Nb impurity in dititanium nitride (P4_2/mnm) (chemical potentials bounded by the elemental phases or spontaneous vacancy formation, competing compounds not considered) was studied in RPBE on r2SCAN geometries (remark: not checked against measurements), where its activation energy for interstitial diffusion at equilibrium under Ti-rich conditions, referenced to the most stable site equals 5.89 eV and its activation energy for interstitial diffusion at equilibrium under N-rich conditions, referenced to the most stable site equals 7.67 eV. A C atom (in C3H9O4Si; bonded to 2 H, O and C) of the adsorbed product of the step O-SiHMe(OEt)* + O3 → O-SiH(OEt)(OOOMe)* (earlier: SiHMe(OEt)2 binds at O-H and loses OEt as EtOH) on OH-terminated α-cristobalite SiO2(101) bearing 4.9 single Si–OH groups per square nanometer (adsorbate coverage of 0.61 per nm²) was studied in PBEsol ΔSCF on r2SCAN+rVV10 geometries (remark: its lab check passed, but had no case like this; the product may have lower forms), where its C 1s core ionization energy (relative to the vacuum level of the surface with no adsorbate, calibrated using one experimental peak) equals 292.27 eV. (Si,Sn)-codoped HfO2 in the non-polar Pbcn phase, with Si on 6.25% and Sn on 6.25% of cation sites (stress-free, Hf28Si2Sn2O64 SQS supercell, one configuration) was studied in PBEsol (remark: not checked against measurements; the polar phase is strongly distorted), where its energy referenced to the polar Pca21 structure equals 8.5 meV per formula unit. Within PBEsol ΔSCF on r2SCAN+rVV10 geometries, an In atom (in C2H6In; bonded to 2 C, and to 2 O of the surface) of the adsorbed product of the step O-H* + InMe3 → O-InMe2* + CH4 on GaAs(110) slab with each top Ga terminated by a single OH and each top As by a single H (adsorbate coverage of 0.74 per nm²) (remark: not checked against measurements; the surface is metastable, as it has a lower form; the product may have lower forms) is found to have an In 3d5/2 core-level shift vs. In bonded to 3 C in gas-phase TMIn of -1.70 eV. Within r2SCAN with HSE06 band edges, the point defect C_Zn in zinc-blende ZnSe (remark: a charge may not be stable; the host's gap may be too narrow) is found to have a donor level (+/0) above E_v of 1.19 eV, a donor level (+/0) below E_c of 1.23 eV, an acceptor level (0/-) above E_v of 1.23 eV, an acceptor level (0/-) below E_c of 1.19 eV, a double acceptor level (-/2-) above E_v of 2.24 eV and a double acceptor level (-/2-) below E_c of 0.18 eV. Within r2SCAN, a freestanding (010) thin film (t = 0.99 nm) of zirconium disilicide (Cmcm) (6 atomic layers, Si termination top and bottom, bulk-truncated d_12(Si–Zr) = 2.14 Å, 300 K, I ∥ [001], site-projected within atomic spheres) is found to have a relative contribution of atomic layer 1 from the top (silicon) to the ballistic conductance of 23.2 %, a relative contribution of atomic layer 2 from the top (zirconium) to the ballistic conductance of 23.1 % and a relative contribution of atomic layer 3 from the top (silicon) to the ballistic conductance of 3.6 %. Within rev-vdW-DF2, atomic F on the Ni-terminated δ-Ni2Si(100) surface (axes b < a < c, the most weakly bound atom of an adsorbed layer of 9.6 F atoms/nm² (5 per cell), with the others left on the surface, most stable site) (remark: the layer reconstructs the surface, and other reconstructions may be lower; metastable, as a structure with another adatom moved lies lower) is found to have a max. host atom displacement (combined effect of all F in the cell) of 1.39 angstrom and a total strain energy of the substrate in the simulation cell, arising from all its F atoms of 2.22 eV. Within RPBE//r2SCAN+rVV10, the reaction InCl3(PEt3)2* + 3 H* (on O) → In vacancy holding 3 H + InCl3(PEt3)2(g) at a top In atom (originally bonded to 5 O) on adsorbate-free In2O3(111) (bixbyite) (1.78 nm² surface cell) (remark: not checked against measurements; a state may be metastable) is found to have an etch product desorption energy of -0.38 eV. the aqueous equilibrium [Hf(OH)2(H2O)6]²⁺ + C7H6O3 ⇌ [Hf(C7H4O3)(H2O)6]²⁺ + 2 H2O (ligand, in any protonation state: salicylate) was studied in ωB97M-V/SMD//B3LYP-D4 with 12 explicit outer waters (remark: not checked against measurements, and ωB97M-V/SMD's mean absolute error on binding constants is 2.5 log units), where its log K at 25 °C equals 10.2 and its standard Gibbs free energy of reaction at 25 °C equals -58.0 kJ mol⁻¹. Within HSE06, the As_N-Ca_Ga associate in α-gallium(III) nitride (charge +2, spin 1/2, about C1 symmetry, nucleus: N with 1 As at 1.88 Å, 2 Ga at 1.95 to 1.96 Å and 1 Ca at 2.22 Å, 1.88 Å from the atom with the most spin) is found to have a nitrogen-14 hyperfine interaction tensor eigenvalue closest to zero of -0.85 MHz, an intermediate-magnitude principal value of the ¹⁴N hyperfine tensor of -1.71 MHz, a largest-magnitude principal component of the nitrogen-14 hyperfine interaction of 16.2 MHz and a core spin-polarisation contribution to the ¹⁴N Fermi contact term of -5.25 MHz. An O atom (bonded to Mo) of intact adsorbed MoO2Cl2 on hydroxylated anatase TiO2(001), with 4.7 terminal OH per nm² (coverage 0.78 per nm²) was studied in HSE06 ΔSCF on r2SCAN+rVV10 geometries (remark: its lab check passed, but had no case like this; the real surface's full reconstruction is left out), where its O 1s core ionization energy (relative to the vacuum level of the surface with no adsorbate, calibrated using one experimental peak) equals 537.30 eV and its O 1s binding energy shift relative to the substrate peak equals 1.54 eV. Within HSE06 ΔSCF on r2SCAN+rVV10 geometries, a surface Cl atom (bonded to Zn of the adsorbate; 0.8 Å below the adsorbate-free surface's top heavy atom) beside reacted ZnEt2 (split into C2H5ClZn (with Cl from the slab, on Cl) and C2H5 (on Ge)) on dimerized (100) surface of Si0.5Ge0.5 with (2×1) periodicity and one chlorine atom adsorbed on each dimer atom (adsorbate coverage of 0.82 per nm²) (remark: its lab check passed, but had no case like this; one random arrangement of the alloy; other products may be lower) is found to have a Cl 2p3/2 core ionization energy (relative to the vacuum level of the surface with no adsorbate, calibrated using one experimental peak) of 203.99 eV. Within transition-state theory on PBEsol with r2SCAN+rVV10's prefactor, a single Al adatom on W(110) under 1.5% of biaxial tension (remark: not checked against measurements) is found to have a hopping rate per path in the easiest direction at 25 °C of 1300 s⁻¹, a hopping rate per path in the easiest direction at 100 °C of 110000 s⁻¹, a hopping rate per path in the easiest direction at 250 °C of 1.7e+07 s⁻¹ and a hopping rate per path in the easiest direction at 400 °C of 2.8e+08 s⁻¹. Within DD-PBE0 on HSE06 geometries, the Ag_Zn-H_i associate in wurtzite zinc(II) oxide (P6_3mc) (charge +1, spin 1/2, about Cs symmetry, nucleus: Ag with 3 O at 2.02 to 2.17 Å and 1 H at 2.05 Å, part of the defect and with the most spin) (remark: sensitive to the k-mesh) is found to have a site spin magnetisation (Voronoi-cell integration) of 0.390 electrons. the reaction AlCl2* + NiCl2* → AlCl3* + NiCl* on Al-terminated Ni2Al3(10-11) was studied in harmonic transition-state theory on optB88-vdW//rev-vdW-DF2 (remark: the same calculation in rev-vdW-DF2 missed its lab check on barriers; the path may rise further; only an estimate, as no saddle converged), where its log10 k_fwd (s⁻¹ per site, unit coverages) at 200 °C equals 6.8, its log10 k_fwd (s⁻¹ per site, unit coverages) at 300 °C equals 7.8, its log10 k_fwd (s⁻¹ per site, unit coverages) at 400 °C equals 8.4 and its log10 of the site-normalized backward rate constant in s⁻¹ at unit coverages, 300 °C equals 5.1. Interstitial Mg in TiSi (Pnma) was studied in PBEsol on r2SCAN geometries (remark: not checked against measurements; it pushes an atom of Si off its site), where its E_sol(Mg) vs. bulk Mg equals 5.55 eV.